At the DFT (r2SCAN) level, monoclinic Ca2ScNbO6 (#14) shows a static εr of 36.1.
According to r2SCAN and r2SCAN+rVV10, TlNdS2 (R-3m) has a static εr of 21.9.
At the r2SCAN+U and HSE06 level, CuNi2TeO6 (P1) shows a static εr of 10.6.
At the r2SCAN and r2SCAN+rVV10 level, vacancy-ordered double perovskite rubidium hexachloropalladate shows a static εr of 5.8.